## Ta5Ni4P4 (I4/m), (100) surface, ending in half a plane of Ta over P
r2SCAN meta-GGA results
isotropic surface stress f (tensile positive): 2.2 N/m

## Sr3BaO4 (Cmmm), H interstitial
HSE06 hybrid DFT results
charge-state transition level (+1/-1) referenced to the VBM: 3.15 eV
charge-state transition level (+1/-1) under the CBM: 1.02 eV

## HTeO3 (Pna2_1)
r2SCAN+rVV10 results
layer exfoliation energy: 40.6 meV/Å^2
per-atom exfoliation energy: 77 meV atom⁻¹
single-layer ionisation potential: 7.86 eV

## polar orthorhombic HfO2 (Pca2_1), H_i diffusion, -1 charge state
r2SCAN meta-GGA results
migration energy along [1 0 0]: 0.77 eV
upper-bound migration energy Em parallel to the (0 1 0) plane: 1.84 eV
3D migration energy Em (upper bound): 1.97 eV

## BeZn2O3 (Imm2), substitutional Al impurity at the Be site
HSE06 hybrid DFT results
charge-state transition level (+1/0) referenced to the VBM: 3.52 eV
charge-state transition level (+1/0) under the CBM: 0.06 eV

## oP10-CrB4(010) slab, outermost layer B, subsurface B and Cr
r2SCAN meta-GGA results
isotropic surface stress f (tensile positive): 4.7 N/m

## baddeleyite-type TiO2, substitutional C impurity at the O site, Wyckoff 4e, x = 0.05, y = 0.74, z = 0.54
r2SCAN with HSE06 band edges results
emission linewidth at 300 K for hole capture by the -2 charge state: 0.51 eV

## ferroelectric LiNbO3 (R3c), Cr on Li's site
r2SCAN with HSE06 band edges results
remark: further charges may be stable
spectral width of the emission at T = 300 K (e⁻ capture, initial q = +3): 0.68 eV

## marcasite RuP2(110) slab, outermost layer P, subsurface P and 2 Ru, from the bulk band edges
HSE06 hybrid DFT results
VBM depth below vacuum: 6.1 eV

## Ga3CuAs2Te2 (P-4m2), substitutional O impurity at the As site, in the growth regime where the defect forms most readily
r2SCAN+rVV10 with HSE06 band edges results
defect formation energy at mid-gap: 2.25 eV

## cubic BN, pair made of a substitutional Be impurity at the B site and a missing N atom
r2SCAN meta-GGA results
remark: v_N can rearrange into a lower defect
pair binding energy for (Be_B-v_N) (q = +2) formed from Be_B (q = -1) + v_N (q = +3) (energy released on pairing): 2.42 eV
pair binding energy for (Be_B-v_N) (q = +1) formed from Be_B (q = -1) + v_N (q = +2) (energy released on pairing): 1.90 eV
pair binding energy for (Be_B-v_N) (q = 0) formed from Be_B (q = -1) + v_N (q = +1) (energy released on pairing): 1.35 eV
pair binding energy for (Be_B-v_N) (q = -1) formed from Be_B (q = -1) + v_N (q = 0) (energy released on pairing): 0.83 eV

## CrGa4 (Im-3m)
r2SCAN meta-GGA results
formation energy: -0.1 eV per atom

## Cd0.743Ge0.257Te (F-43m), random alloy
HSE06 hybrid DFT results
remark: The cell didn't keep the structure that is given, since its atoms moved up to 1.1 Å from their sites, so its values are those of a distorted form
theoretical E_gap: 1.4 eV

## Ga2Co3Fe(100) slab (P4/mmm), outermost layer 3 Co, subsurface FeGa2
r2SCAN meta-GGA results
work function φ: 4.2 eV

## ZnSrAsF (P4/nmm), self-trapped hole (STH)
r2SCAN meta-GGA results
remark: no self-trapped carrier was found
polaron stabilization energy: 0.00 eV

## TbPdIn (P-62m), (10-10) surface, ending in half a plane of TbPdIn over In
r2SCAN meta-GGA results
work function φ: 3.9 eV